DFT results

Within DD-PBE0 on HSE06 geometries, Y(Hf)-H(i) in HfO2 [Pca21, no. 29] (charge +1, spin 1/2, about C1 symmetry, nucleus: Hf with 7 O at 2.05 to 2.22 Å, 2.15 Å from the atom with the most spin) (remark: the electron may be partly the host's own) is found to have a ∫(ρ↑ − ρ↓) dV over the atom's Voronoi cell of -0.018 electrons.

Within r²SCAN+rVV10, hexagonal wurtzite Zn0.67Mg0.33O with 4.17% oxygen deficiency in the form of uncompensated vacancies (stress-free, one Zn32Mg16O46 SQS, homogeneous ferroelectric reversal along the path through the layered-hexagonal nonpolar reference) is found to have a volume per cation site at the transition state of 21.94 Å^3, a transition-state c/a ratio of 1.272 and a theoretical bandgap (at the transition state) of 1.73 eV.

Within HSE06-D3(BJ)//r²SCAN+rVV10, the reaction SiH4(g) → SiH3* + H* (dissociative adsorption) at the two atoms of one dimer (bare As and bare As) on clean InAs(001)(2×4)-β2 (for a top dimer in a 2.96 nm² periodic cell) (remark: r2SCAN+rVV10 missed its lab check on barriers) is found to have a barrier height referenced to the adsorbed state of 1.80 eV, an apparent activation energy (TS relative to the separated reactants) of 1.37 eV, an activation energy for the back reaction of 1.34 eV and an energetic span δE, max(Ej − Ei) with state j after state i of 1.80 eV.

one F atom on free-standing graphene with a trivacancy was studied in r²SCAN+rVV10 (remark: barely checked against measurements), where its binding energy at the most stable site (relative to the free atom, positive if bound) equals 4.97 eV, its relative energy at the most stable site, ½ F2 reference equals -4.13 eV and its energy relative to an adatom on the pristine sheet, at its deepest site equals -3.46 eV.

the aluminum silicate model compound Si(OH)3-OAl(OH)2(H2O) undergoing Si–O cleavage by HF combined with H3O⁺ in aqueous medium (associative reaction path, 1 M etchant as a preformed complex, 3 added explicit waters) was studied in ωB97M-V/SMD//B3LYP-D4 (remark: this method missed its lab check; includes the metal's uptake of water; the metal may hold too few waters; forms with a further bridge, which can be much lower, were left out), where its ΔE_elec of the reactant complex vs. separated reactants equals -155.2 kJ/mol, its electronic energy of the first transition state (Si-F bond formation) relative to the separated reactants equals -113.8 kJ/mol, its electronic energy of adduct IM1 with respect to the separated reactants equals -127.1 kJ/mol, its second-step (2 H transfers) transition-state electronic energy relative to the reactants at infinite separation equals -98.9 kJ/mol and its electronic energy of the addition intermediate Int2 relative to the separated-reactant asymptote equals -150.7 kJ/mol.

Within ωB97M-V/SMD//B3LYP-D4, the aqueous-phase scission of the Si-C linkage by OH⁻ in the Si(OH)3-CH3 cluster representing an organosilicate low-κ dielectric (plus 2 explicit H2O, etchant conc. 1 M, proceeding associatively) (remark: this method missed its lab check) is found to have a free energy of the pre-reaction complex with respect to the isolated reactants at 25 °C of -9.1 kJ/mol, a first transition-state free energy referenced to the reactants at infinite separation (silicon–oxygen bond formation, 25 °C) of 38.2 kJ/mol, a Gibbs energy of the addition intermediate at 25 °C measured from the isolated reactants of 25.4 kJ/mol, a ΔG(isolated reactants → transition state 2) for Si–C cleavage accompanied by H transfer at 25 °C of 113.4 kJ/mol and a ΔGPC relative to isolated reactants (T = 25 °C) of -99.6 kJ/mol.

One Kr atom in amorphous Zr2Al2O7 (at one cell's bottleneck, centred 1.89 Å from the nearest atom of the undisturbed glass, closest contact Kr to O 2.47 Å) was studied in transition-state theory on r²SCAN+rVV10 (remark: not checked against measurements; a learned potential made the glass; bonds of the glass change; a lower path may be missing; uncertain by an order of magnitude or more; a real film may be far more permeable), where its log10 P at 25 °C for that cell (dilute-gas permeability P in mol/(m·s·Pa)) equals -118.6, its log10 P at 200 °C for that cell (dilute-gas permeability P in mol/(m·s·Pa)) equals -80.1 and its log10 P at 400 °C for that cell (dilute-gas permeability P in mol/(m·s·Pa)) equals -60.6.

The point defect Re(Ti) in rutile (TiO2) (charge 0, spin 3/2, about D2h symmetry, nucleus: Re with 6 O at 2.00 Å, part of the defect and with the most spin) was studied in r²SCAN on HSE06 geometries (remark: transition-metal guests' couplings missed their lab check; the orbital term is left out, and may be large), where its anisotropic ¹⁸⁷Re hyperfine constant b (A∥ = a + 2b) equals -1.75 MHz.

Within r²SCAN with semicore states, a Zn atom (bonded to 4 O at 1.90 to 2.04 Å) (the higher in coupling of 2 such) in amorphous Ga-Zn oxide (Ga:Zn = 1:1) (defect-free, quenched sample 8) (remark: such values missed their lab check; a learned potential made the glass; the sign means little, as η is near 1) is found to have a ⁶⁷Zn C_Q of 22.0 MHz.

Within r²SCAN+rVV10//rev-vdW-DF2, the reaction Pt(CH3)2(cod)(g) + 2 HCHO(g) → Pt(s) + 5 C2H2(g) + 2 CO(g) + 6 H2(g) (cod: 1,5-cyclooctadiene) (remark: this method missed its lab check, putting depositions too far uphill) is found to have an electronic reaction energy ΔEr of 14.43 eV, a Gibbs free energy of reaction at 200 °C and 1 bar partial pressure of each gas of 5.88 eV, a Gibbs free energy of reaction at 300 °C and 1 bar partial pressure of each gas of 4.43 eV and a Gibbs free energy of reaction at 400 °C and 1 bar partial pressure of each gas of 2.96 eV.

the second transition state in the aqueous cleavage of the Si-O bond of Si(OH)2-O in the ring Si(OH)2O(SiH2O) (a cluster model of strained SiO2) by HF with H3PO4 (3 further explicit waters, etchant at 1 mol/L, its parts already together, associative path; at this point: Si-O breaks and H transfer) was studied in B3LYP-D4/C-PCM, where its length of the Si–O bond to the leaving group equals 1.987 Å and its magnitude of the imaginary vibrational frequency equals 403 cm⁻¹.

Within r²SCAN, an In atom (with a share of the trapped electrons; neighbours O at 2.15, 2.17, 2.19 and 2.44 Å; H at 1.89 Å; nearest metal Ga at 2.66 Å; 1.74 Å from the defect) at an O vacancy holding one H (charge -1; as H on metal; the missing O was bonded to 1 In and 2 Ga; nearest metals Ga at 1.6 Å, In at 1.7 Å, Ga at 2.2 Å, Ga at 3.3 Å and In at 3.4 Å) in a-In-Ga-O (cation ratio In:Ga = 1:5) (remark: a learned potential made the glass; metals trap two of the electrons, and in HSE06 such forms are almost never as stable as charge +1; includes a lasting rearrangement of the glass) is found to have a change in atomic-sphere s occupancy Δns (same atom, with the defect minus without) of 0.07.

Within rev-vdW-DF2 with HSE06 band edges, Bi on Mg's site in Mg3CdTe4 [P-43m] (an ordered alloy, with the pure elements as reservoirs) (remark: not checked against measurements) is found to have a defect formation energy at mid-gap of 2.40 eV and a lowest-formation-energy charge state at midgap of 1 e.

Na(Mg)-Na(Mg) in B1 MgO (q = 0, S = 1, near-D2h (mmm) point group) was studied in HSE (remark: HSE06, which gave the structure, may spread the hole too far), where its sum of Mg atomic spin populations equals -0.04 electrons, its sum of Na atomic spin populations equals 0.02 electrons and its sum of O atomic spin populations equals 2.02 electrons.

TiAl [P4/mmm, no. 123] (L1_0 structure, deformed only along the normal to (001), lattice in the plane held) was studied in r²SCAN (remark: run without spin, though a magnetic state lies lower at the highest stress; past the first instability in r2SCAN), where its strain energy at 24% tensile strain equals 384.7 meV per atom, its strain energy at 27% tensile strain equals 465.9 meV per atom, its strain energy at 30% tensile strain equals 550.4 meV per atom, its strain energy at 33% tensile strain equals 636.8 meV per atom, its strain energy at 36% tensile strain equals 724.1 meV per atom and its strain energy at 39% tensile strain equals 811.2 meV per atom.

Nb randomly substituted for Al in RuAl [Pm-3m, no. 221] (6% of Al sites, equivalent to 2.8 per 100 total lattice sites) was studied in GGA-PBEsol, where its typical Nb–Nb NN distance equals 4.71 Å, its typical separation of Nb from its nearest Al neighbour equals 2.97 Å, its typical separation of Nb from its nearest Ru neighbour equals 2.61 Å, its typical Al–Al NN distance equals 2.96 Å, its typical separation of Al from its nearest Ru neighbour equals 2.57 Å and its typical Ru–Ru NN distance equals 2.95 Å.

Hf on Y's site next to N on O's site in cubic Y2O3 [Ia-3] (charge -1, C1 symmetry, atom: the defect's N, with 1 Hf, 3 Y and 1 O as neighbours) was studied in r²SCAN, where its Einstein frequency along the stiffest axis (all other atoms fixed) equals 668 cm⁻¹, its middle principal Einstein frequency of the atom with the rest of the lattice held fixed equals 448 cm⁻¹ and its lowest vibrational wavenumber from the single-atom partial Hessian (all other atoms frozen) equals 440 cm⁻¹.

Within r²SCAN, P_Si at the coincidence interface of Pnma NiSi(010) and WC-type TaN(0001) terminated by Ta (substitutional on Si (2.8 Å from the interface plane, one solute per 1.42 nm²), 5:19 commensurate cells, misorientation 7.4°, TaN strains 3.5% and -3%) (remark: not checked against measurements; an idealized interface, with no sites tried inside the TaN) is found to have an E_seg vs. substitutional solute in bulk NiSi (E_seg < 0: segregation favored) of -0.29 eV.

Mg(B)-Si(B) in hexagonal BN (at the measured lattice, charge +1, spin 1/2, about C1 symmetry, nucleus: N with 1 B at 1.39 Å, 1 Si at 1.63 Å and 1 Mg at 1.97 Å, 2.6 Å from the atom with the most spin) was studied in r²SCAN on HSE06 geometries (remark: in a test radical the isotropic part was over 25% off the all-electron value), where its isotropic part of the nitrogen-14 hyperfine tensor equals 26.5 MHz and its ¹⁴N dipolar HFCC A_dip (A∥ = A_iso + 2A_dip) equals 6.36 MHz.

diffusion of the interstitial O along the metastable form of the coincidence interface of Al3Sc(111) with N-terminated wurtzite AlN(000-1) (surface cell ratio 4:13, misorientation 13.9°, ε1 = 3.2% and ε2 = 3.2% in AlN) was studied in RPBE (remark: the same calculation in r2SCAN missed its lab check; an idealized interface; the clean interface may be only metastable), where its E_seg relative to the same defect in bulk Al3Sc (negative = bound) equals -1.91 eV.

Within ωB97M-V//ωB97X-D3(BJ), gaseous V(NHMe)4⁺ (cation of: tetrakis(methylamido)vanadium) is found to have a multiplicity of the most stable spin state of 1.

Within r²SCAN+rVV10, the NH2/β-Si3N4(10-10) adsorption system, bare surface (intact molecule, surface coverage 0.76 nm^-2) (remark: a bond of the surface opens) is found to have a deformation energy of the surface of 1.02 eV, an E(adsorbate in adsorbed geometry) − E(relaxed free adsorbate) of 0.08 eV, an interaction energy between the deformed adsorbate and the deformed surface of -5.85 eV, an adsorption energy contribution from nonlocal vdW correlation of -0.06 eV, a change in zero-point energy upon adsorption of 0.18 eV and an ω_max of the adsorbate (harmonic) of 3684 cm⁻¹.

Within r²SCAN-D4//ωB97X-D3(BJ), the reactant complex of the gas-phase ligand exchange TaH3(CH3O)2 + AlH3 → TaH4(CH3O) + AlH2(CH3O) (singlet) (remark: not checked against measurements) is found to have an enthalpy minus the summed enthalpies of the isolated reactants, all at 298 K of -172.9 kJ/mol.

Within optB86b-vdW on r²SCAN geometries, vacancy-mediated migration of nickel in RuSi [Pm-3m, no. 221] (Si sublattice, paired with V_Si, rich limits at the elemental references or the onset of spontaneous vacancy formation, other compounds not considered) (remark: the same calculation in r2SCAN missed its lab check; may not be converged with the cell's size; diffusion in real samples may be far faster) is found to have a Ru-rich activation energy for diffusion via equilibrium vacancies of 2.81 eV and a Si-rich activation energy for diffusion via equilibrium vacancies of 3.42 eV.

Mg and Si co-doped wurtzite Al0.67Sc0.33N (2.08% and 2.08% of cation sites, respectively) (stress-free, Al30Sc16SiMgN48 SQS supercell, one configuration) was studied in r²SCAN+rVV10, where its mass density ρ equals 3.383 g/cm^3, its effective polar phonon frequency normal to the c axis equals 612 cm⁻¹ and its effective polar-mode frequency along the c-axis equals 494 cm⁻¹.

the gas-phase oxidative addition Ru(cod)(CO)2 + CH3OH → RuH(CH3O)(cod)(CO)2 (cod: 1,5-cyclooctadiene) was studied in ωB97X-D3(BJ), where its S(TS) − S(separated reactants) at 298 K and 1 bar on the singlet spin surface equals -184.3 J/(mol K) and its zero-point energy correction to the activation enthalpy from separated reactants (singlet pathway) equals -4.6 kJ/mol.

The band of the torsion of CH3 bonded to C (mixed with the skeletal bend at N bonded to two C and Hf; 2 modes per cell) at the reacting site after the step Si-H* + Hf(NEt2)4 → Si-Hf(NEt2)3* + HNEt2 on (2×1)-reconstructed Si(100) surface with each dimer atom capped by a single H (computational cell 1.2 nm² in area) was studied in rev-vdW-DF2 (remark: the product may have lower forms; less sure, as it couples to atoms that were held), where its mean harmonic wavenumber weighted by IR intensity equals 304 cm⁻¹.

Within PBEsol ΔSCF on r²SCAN geometries, F(O)-Y(Zr) in baddeleyite (ZrO2) (charge 0, on the O site with 3 Zr at 2.05 to 2.16 Å, atom: F with 2 Zr at 2.13 to 2.27 Å, 1 Y at 2.24 Å and 4 O at 2.51 to 2.76 Å, part of the defect) (remark: such values missed their lab check, which had only other elements) is found to have a F 1s BE shift referenced to the fluorine-on-oxygen defect with charge +1 of -0.22 eV.

The recoil ejection of H from the surface of low-cristobalite SiO2(101) with F at 4.9 per nm² and 4.9 per nm² of added HF (kick along the outward normal to the H atom and not to its ligands, which has 1 H-F bond to the surface or its ligands and lies 1.16 Å below the highest atom, 1.63 nm² cell at 0 K) was studied in RPBE on r²SCAN geometries (remark: not checked against measurements), where its unrelaxed removal energy of neutral H (all atoms fixed) equals 5.99 eV.

Within TASK on r²SCAN geometries, Mg-substituted InSb (F-43m, 1.56% Mg occupancy on the In site, 2.3×10²⁰ cm⁻³) (periodic dopant array, charge state q = 0, cell fixed to the undoped r2SCAN+rVV10 lattice, no SOC) (remark: not checked against measurements) is found to have a VBM shift upon doping, with host-core alignment of 0.017 eV, a remaining spectral weight at the top of the valence band of 99 %, an atom-projected weight of Mg at the valence band edge EV of 0.1 %, a host-core-aligned shift of the conduction band minimum (CBM) with doping of 0.054 eV, a spectral weight PKm(k) of the conduction band edge state of 97 % and a Mg contribution to the conduction band minimum of 0.1 %.

An O atom (bonded to 3 In; 2.93 Å from the defect) at interstitial H (charge +1; as a hydroxyl; nearest metals Ga at 2.3 Å, In at 2.4 Å, In at 2.6 Å, Ga at 2.7 Å and In at 2.9 Å) in amorphous In-Ga oxide (In:Ga = 1:2) was studied in r²SCAN (remark: such values missed their lab check; a learned potential made the glass), where its nuclear quadrupole coupling constant C_Q of ¹⁷O equals 3.07 MHz and its ηQ equals 0.76.

tetragonal (P42/nmc) HfO2 with Sc on 6.25% of the cation sites and P on 6.25% of the cation sites (stress-free, one quasi-random Hf28Sc2P2O64 cell) was studied in DFT-LDA (remark: not checked against measurements; the tetragonal cell is distorted, and is tetragonal only on average), where its theoretical bandgap (counting any defect levels) equals 4.35 eV.